- RaCaSn (space group Pnma): HSE06 calculated Eg^dir 0.72 eV
- MnPtO4 (space group P2/m): r2SCAN magnetic moment 0.00 μ_B/atom